DFT results

Within HSE06 ΔSCF on r2SCAN+rVV10 geometries, a Si atom (bonded to 3 C and N) of intact adsorbed SiMe3(NMe2) on dehydrated a-SiO2 surface carrying free OH groups (1.4 per nm²) alongside strained, exposed Si atoms (coverage 0.69 per nm²) (remark: its lab check passed, but had no case like this; one small patch, and a learned potential made the glass; the surface is metastable, as it has a lower form) is found to have a Si 2p3/2 BE (vs. E_vac of the adsorbate-free surface, one-point calibration to experiment) of 107.14 eV and a Si 2p3/2 core-level shift with respect to the substrate line of -1.71 eV.
A surface Si atom (bonded to 3 Si, and to Cl of the adsorbate; 1.6 Å below the adsorbate-free surface's top heavy atom) beside reacted HfCl4 (split into Cl3FHf (with F from the slab, on F) and Cl (on Si)) on Si(111), with one F on each top Si atom (coverage 0.87 per nm²) was studied in PBEsol ΔSCF on r2SCAN+rVV10 geometries (remark: its lab check passed, but had no case like this; an idealized termination; other products may be lower), where its Si 2p3/2 BE (vs. E_vac of the adsorbate-free surface, one-point calibration to experiment) equals 106.72 eV and its Si 2p3/2 core-level shift with respect to the substrate line equals 0.66 eV.
A surface Si atom (bonded to 2 Co and 2 Si, and to F of the adsorbate; level with the adsorbate-free surface's top heavy atom) beside reacted F2 (split into 2 × F (on Si)) on bare CoSi2(111), ending in a Si-Co-Si trilayer (coverage 0.91 per nm²) was studied in PBEsol ΔSCF on r2SCAN+rVV10 geometries (remark: its lab check passed, but had no case like this; other products may be lower), where its Si 2p3/2 binding energy (referenced to the Fermi level, calibrated to one measured line) equals 99.94 eV and its Si 2p3/2 core-level shift with respect to the substrate line equals 0.36 eV.
Within r2SCAN ΔSCF on r2SCAN+rVV10 geometries, a Si atom (bonded to 4 Cl, and to Si of the surface) of intact adsorbed SiCl4 on bare NiSi(010), in the setting Pnma, whose b is the shortest axis (coverage 0.89 per nm²) (remark: its lab check passed, but had no case like this; the thin slab distorts; the surface is metastable, as it has a lower form; at best metastable, as a reacted form is lower) is found to have a Si 2p3/2 binding energy (referenced to the Fermi level, calibrated to one measured line) of 101.96 eV, a Si 2p3/2 core-level shift with respect to the substrate line of 2.39 eV, a Si 2p3/2 core-level shift excluding final-state screening, relative to the same line of the substrate of 1.96 eV and a final-state (screening) contribution to the Si 2p3/2 binding energy shift from the substrate line of 0.43 eV.